When interstitial Ru in anatase TiO2 [I41/amd] is calculated with G0W0 from r²SCAN + r²SCAN relaxation energies (remark: a lower state may be missing; less sure for a partly filled d or f shell; the host's gap is unsure; not converged with the cell's size; not checked against measurements), the trap level E_t − E_v (3+/2+) is 2.30 eV.

We ran r²SCAN+rVV10 + spin-orbit coupling on Sb on Ge's site in free-standing monolayer GeS (puckered) (remark: an unsure charge correction; such values missed their lab check) and found that its trap level E_t − E_v (-/2-) is 2.80 eV, its trap depth E_c − E_t (-/2-) is -0.85 eV and its (-1/-2) transition level referenced to vacuum is -2.53 eV.

We ran r²SCAN+rVV10 on r²SCAN geometries on an extra Rh atom in hydrogenated amorphous silicon carbonitride (SiCN:H) with 39% H (mean over cells' lowest sites) (remark: not checked against measurements; the glass is a bond-switching model; inside a band) and found that its trap level E_t − E_v (3+/2+) is -0.61 eV and its trap level E_t − E_v (2+/+) is -0.49 eV.

When Na on Ca's site in CaF2 [Fm-3m] is calculated with DFT-HSE06 (remark: a lower state may be missing; the host's gap may be too narrow; not checked against measurements), the trap level E_t − E_v (+/0) is 0.61 eV, the trap depth E_c − E_t (+/0) is 8.83 eV, the trap level E_t − E_v (0/-) is 1.24 eV and the trap depth E_c − E_t (0/-) is 8.20 eV.

When interstitial hydrogen complexed with a phosphorus vacancy in zinc-blende InP [F-43m] (minimum-energy configuration at every charge state) is calculated with DD-r²SCAN, the trap level E_t − E_v (2+/0) is 0.70 eV, the pressure derivative of the (+2/0) level position above the valence-band maximum is -85 meV/GPa and the pressure coefficient of the energy separation from the (+2/0) level up to the CBM is 172 meV/GPa.

When bismuth at the silicon position in beta-N4Si3 [P63/m] (total magnetization (μB): 1 for q = 0, 0 for q = -1, metastable minimum for q = -1) is calculated with DFT-HSE06 (remark: one charge is never the lowest (negative U)), the trap level E_t − E_v (0/-) is 2.75 eV and the trap depth E_c − E_t (0/-) is 3.01 eV.

We ran HISS on interstitial hydrogen complexed with phosphorus at the silicon position in 4H-CSi [P63mc] (cubic-like Si lattice site (k), N↑ − N↓ = 0 at charge +2 and 1 at charge +1 (moments in μB), local-minimum but not lowest-energy structure at charge +1) (remark: one charge is never the lowest (negative U); it has rearranged away from the named sites; the pair isn't bound at some charges; this method missed its lab check) and found that its trap level E_t − E_v (2+/+) is 2.54 eV and its trap depth E_c − E_t (2+/+) is 1.14 eV.

When H on N's site in h-BN [P63/mmc] is calculated with G0W0 from r²SCAN + r²SCAN+rVV10 relaxation energies (remark: the host's gap may be too narrow; not converged with the cell's size; not checked against measurements), the trap level E_t − E_v (0/-) is 5.45 eV.

As measured, Si (Fd-3m) has a defect level above the valence band of 0.19 eV (single crystal, for Ta, double donor, interstitial Ta, DLTS) and a defect level above the valence band of 0.19 eV (for Ta, double donor, probably interstitial). When interstitial tantalum in Si-I (spin magnetic moments of 3 and 2 μB in charge states +2 and +1, respectively) is calculated with DD-r²SCAN (remark: the spin is unsure), the trap level E_t − E_v (2+/+) is 0.24 eV and the trap depth E_c − E_t (2+/+) is 0.91 eV.

We ran DFT-HSE06 on interstitial hydrogen complexed with a substitutional arsenic impurity in diamond (C) (minimum-energy configuration at every charge state) (remark: the pair may not be bound) and found that its trap level E_t − E_v (+/0) is 2.42 eV, its pressure derivative of the (+1/0) level position above the valence-band maximum is -11 meV/GPa and its pressure coefficient of the energy separation from the (+1/0) level up to the CBM is 17 meV/GPa.

We ran DFT-HSE06 on interstitial manganese in B1 MgO (remark: a lower state may be missing; less sure for a partly filled d or f shell; the host's gap may be too narrow; this method missed its lab check) and found that its trap level E_t − E_v (3+/2+) is 1.84 eV, its trap depth E_c − E_t (3+/2+) is 4.70 eV, its trap level E_t − E_v (2+/+) is 3.24 eV, its trap depth E_c − E_t (2+/+) is 3.30 eV, its trap level E_t − E_v (+/0) is 5.67 eV and its trap depth E_c − E_t (+/0) is 0.86 eV.

We ran r²SCAN+rVV10 with HSE06 band edges on aluminum at the tungsten position in 2H-Se2W (remark: the carriers may be the host's own; this method missed its lab check) and found that its trap level E_t − E_v (0/-) is 0.56 eV, its trap depth E_c − E_t (0/-) is 0.94 eV, its trap level E_t − E_v (-/2-) is 1.03 eV and its trap depth E_c − E_t (-/2-) is 0.47 eV.

When a gallium vacancy in beta-Ga2O3 [C2/m] (Ga site type: 4 × O at mean 1.84 Å, spin polarization 1 μB at q = -2 and 0 μB at q = -3, metastable minimum used for q = -2) is calculated with DFT-r2SCAN (remark: one charge is never the lowest (negative U); this method missed its lab check), the trap level E_t − E_v (2-/3-) is 1.15 eV and the trap depth E_c − E_t (2-/3-) is 1.87 eV.

We ran DD-RSH-CAM on interstitial chromium in rhombohedral MoS2 (remark: a lower state may be missing; a less sure level; less sure for a partly filled d or f shell; this method missed its lab check) and found that its trap level E_t − E_v (2+/+) is 0.52 eV and its trap depth E_c − E_t (2+/+) is 0.86 eV.

We ran r²SCAN with HSE06 band edges on ruthenium at the barium position in tetragonal BaO3Ti (remark: the perfect host is probably unstable at 0 K; less sure for a partly filled d or f shell; the host's gap is unsure) and found that its trap level E_t − E_v (4+/2+) is 1.29 eV, its trap depth E_c − E_t (4+/2+) is 2.02 eV, its trap level E_t − E_v (2+/+) is 1.95 eV, its trap depth E_c − E_t (2+/+) is 1.35 eV, its trap level E_t − E_v (+/0) is 2.29 eV and its trap depth E_c − E_t (+/0) is 1.02 eV.

We ran DFT-HSE06 on W on Ga's site in CuAu-ordered GaAlAs2 [P-4m2] (an ordered alloy) (remark: spin-orbit coupling matters here, and is left out; less sure for a partly filled d or f shell) and found that its trap level E_t − E_v (+/0) is 1.13 eV and its trap depth E_c − E_t (+/0) is 0.72 eV.

We ran r²SCAN+rVV10 on Hf on S's site in free-standing monolayer 1T-HfS2 (remark: such values missed their lab check) and found that its trap level E_t − E_v (0/-) is 1.70 eV, its trap depth E_c − E_t (0/-) is -0.08 eV, its (0/-1) transition level referenced to vacuum is -5.01 eV, its trap level E_t − E_v (-/2-) is 2.15 eV, its trap depth E_c − E_t (-/2-) is -0.53 eV and its (-1/-2) transition level referenced to vacuum is -4.56 eV.

We ran DD-r²SCAN on an aluminum vacancy complexed with nitrogen at the oxygen position in α-Al2O3 (minimum-energy configuration at every charge state) (remark: its two charges lie on unlike sites or axes; not checked against measurements) and found that its trap level E_t − E_v (-/3-) is 4.00 eV, its pressure derivative of the (-1/-3) level position above the valence-band maximum is 15 meV/GPa and its pressure coefficient of the energy separation from the (-1/-3) level up to the CBM is 35 meV/GPa.

We ran DD-RSH-CAM on Au on Ge's site in zinc-blende GeSi [F-43m] (remark: spin-orbit coupling matters here, and is left out; less sure for a partly filled d or f shell; a charge may not be stable) and found that its trap level E_t − E_v (-/2-) is 0.95 eV and its trap depth E_c − E_t (-/2-) is 0.06 eV.

When interstitial hydrogen complexed with a substitutional carbon impurity in diamond-cubic Ge [Fd-3m] (total magnetization (μB): 1 for q = 0, 0 for q = -1, metastable minimum for q = -1) is calculated with DD-r²SCAN, the trap level E_t − E_v (0/-) is 0.54 eV and the trap depth E_c − E_t (0/-) is 0.16 eV.

When oxygen interstitial (O_i) in a-In-Ga-Zn-O with In:Ga:Zn = 2:1:2 (site geometry at q = 0: peroxide, O(1)–Zn 1.99, 1.99 Å, O(2)–Zn 1.96 Å, O(2)–In 2.24 Å) is calculated with DFT-r2SCAN (remark: a learned potential made the glass; not checked against measurements, and a related check on crystals missed; one site in one model), the trap level E_t − E_v (0/2-) is 0.78 eV.

When interstitial Ti in B4C [Cm] is calculated with DFT-HSE06 (remark: a lower state may be missing; less sure for a partly filled d or f shell; the host's gap may be too narrow; this method missed its lab check), the trap level E_t − E_v (0/-) is 2.53 eV, the trap depth E_c − E_t (0/-) is 1.27 eV, the trap level E_t − E_v (-/2-) is 3.34 eV and the trap depth E_c − E_t (-/2-) is 0.46 eV.

When chromium at the indium position in hexagonal InN is calculated with r²SCAN with HSE06 band edges (remark: an unsure finite-size correction; less sure for a partly filled d or f shell; a charge may not be stable; this method missed its lab check), the trap level E_t − E_v (3+/2+) is 0.43 eV, the trap depth E_c − E_t (3+/2+) is 0.25 eV, the trap level E_t − E_v (2+/+) is 0.49 eV and the trap depth E_c − E_t (2+/+) is 0.19 eV.

We ran r²SCAN with HSE06 band edges on cerium at the hafnium position in polar orthorhombic HfO2 [Pca21] (remark: less sure for a partly filled d or f shell; the carriers may be the host's own; a charge may not be stable; the host's gap may be too narrow; not checked against measurements) and found that its trap level E_t − E_v (-/2-) is 5.70 eV and its trap depth E_c − E_t (-/2-) is 0.38 eV.